{"formula": "bare Ni(100)", "case": "etch step HF(g) → F (on 2 Ni) + H (on 2 Ni) (HF breaking its H-F bond), 0.96 nm² cell", "xc": "r2SCAN+rVV10", "fluorine-hydrogen distance in the transition-state geometry, for the bond that breaks [angstrom]": 1.16, "lower bound on ν‡, the imaginary frequency at the saddle point [cm-1]": 876}
{"formula": "fluorinated m-ZrO2(-111) at 18.0 F/nm²", "case": "etch step HF(g) → F (on 1 Zr) + H (on 1 O), with the surface's Zr-F and Zr-F formed, and O-Zr and Zr-F parted (HF splitting its H-F bond, starting over Zr and O), supercell cross-section 1.33 nm²", "xc": "r2SCAN+rVV10", "remark": "the saddle covers only a later part of the step; the surface is metastable, as it has a lower form", "fluorine–hydrogen separation in the transition state for the bond that breaks [angstrom]": 1.20, "ν_imag(TS) (lower bound) [cm-1]": 618}